[r2SCAN ΔSCF on r2SCAN+rVV10 geometries] clean W(110) surface, surface W atom (bonded to 10 W, and to C of the adsorbate; 0.1 Å above the adsorbate-free surface's top heavy atom; one of 2 alike) beside reacted CO2 (split into CO (on W) and O (on W)), adsorption density 0.88 nm⁻² (remark: its lab check passed, but had no case like this; other products may be lower): Fermi-referenced W 4f7/2 XPS binding energy calibrated to a single measured peak = 31.23 eV, binding energy offset of the tungsten 4f7/2 photoemission peak from the substrate's own peak = -0.16 eV, W 4f7/2 BE shift from the substrate line (initial-state part only) = -0.12 eV, final-state term of ΔE_B(W 4f7/2) relative to the substrate peak = -0.04 eV
[ωB97X-D3(BJ)] the gas-phase protolysis ScBr3 + CH3OH → Sc(CH3O)Br2 + HBr: change in entropy from reactants to products at 298 K and 1 bar = 3.4 J/(mol K), ZPE correction to ΔH_rxn = -11.7 kJ mol⁻¹
[r2SCAN+rVV10] perovskite-structured SrZrO₃, (001) epilayer with -1% biaxial strain, sp. gr. P21/m (remark: not checked against measurements): CN_eff(Zr) = 6, maximum displacement d_max of Zr from its ideal site = 0.00 Å, maximum displacement d_max of O from its ideal site = 0.47 Å
[PBEsol + transition-state theory with r2SCAN vibrations] Al₃Sc [Pm3̄m, no. 221], Al-site vacancy (remark: the same calculation in r2SCAN missed its lab check on diffusion in compounds): base-10 logarithm of the defect diffusivity in cm²/s at 300 °C = -10.3
[r²SCAN] amorphous InGaZnO_x (In/Ga/Zn molar ratio 2/1/1), Zn atom (bonded to 3 O; 2.82 Å from the defect) at interstitial H (charge -1; as a hydroxyl; nearest metals In at 2.6 Å, In at 2.7 Å, Zn at 2.8 Å, Ga at 2.8 Å and Zn at 3.2 Å) (remark: not checked against measurements; a learned potential made the glass; it may ionize in a larger cell; metals trap two of the electrons, and in HSE06 such forms are almost never as stable as charge +1; without the cell's charged background, about 0.2 eV higher per unit of positive charge; with the core hole its sign may differ): initial-state chemical shift of the Zn 1s binding energy from its mean in the defect-free film = 0.91 eV, initial-state Zn 1s core-level binding energy shift relative to the same atom in the defect-free structure = 0.06 eV
[r2SCAN+rVV10] a single Cu adatom on Ta(110) under 1.5% of biaxial tension: nearest-neighbour distance to Ta at the preferred adsorption site = 2.56 Å, vertical distance above the outermost atom of the clean surface, at the minimum-energy site = 1.86 Å, Bader charge at the most stable site = -0.47 e, absolute Hirshfeld spin moment of the adatom at its most stable site = 0.00 Bohr magnetons
[HSE] single titanium atom adsorbed on a suspended GaSe monolayer: lowest-energy charge state for a mid-gap Fermi level = 0.00 e, most positive stable charge state = 2 e, smallest stable q (signed) = -1 e
[r2SCAN-D4//PBE0-D3(BJ)] gas-phase reaction La(OiPr)3 + H2O → La(OH)(OiPr)2 + iPrOH (remark: not checked against measurements; the saddle lies below the separated products; the reactants first form a complex; the barrier from the reactants' complex may be much higher): enthalpy of activation at 298 K (one step, relative to separated reactants) = -65.8 kJ mol⁻¹